First-principles data

Crystal, Symmetry, System, Method, Density of electronic states g(E) within roughly 0.4 eV on either side of the Fermi level [states/eV per atom]
AuPt5Ca6, "Immm, orthorhombic", -, optPBE-vdW, 0.231
Mg5La2Y, C2/m, "Hf substituting for Y, 1 in 4", DFT-PBEsol, 0.857
Nb5Ta4, "P-3m1, trigonal", "hafnium-on-tantalum substitution (next to 8 Nb), sublattice concentration 1/16", r2SCAN+rVV10, 1.337
ZrPd6Zn, P4/mmm, "neutral O interstitial, 32-atom cell", DFT-r2SCAN, 0.519
BiY6O12, "R-3, rhombohedral", "sulfur-on-oxygen substitution (3-fold site), x_S = 4.17%", r2SCAN+SOC, 0.001
AlPd2, "Pnma, orthorhombic", "lithium-on-aluminum substitution, sublattice concentration 1/8", DFT-HSE06, 0.279
ordered PtGe0.5Si0.5, "Pmc21, orthorhombic", "neutral missing germanium atom (site 1 of 2), supercell of 32 atoms", HISS, 0.194
SnLa2Ge2, "P4/mbm, tetragonal", "lead-on-tin substitution, sublattice concentration 1/6", r2SCAN+D3(BJ), 0.426
PtRhMo2, "P4/mmm, tetragonal", "neutral missing molybdenum atom, supercell of 32 atoms", DFT-PBEsol, 0.755
SnSc4N2S, "P-6m2, hexagonal", -, HISS, 0.283
Y5RuIn4, P4/mmm, "neutral Ru vacancy, 40-atom cell", DFT-PBEsol, 0.654
La3P2, R-3m, "neutral P vacancy, 35-atom cell", DFT-r2SCAN, 0.976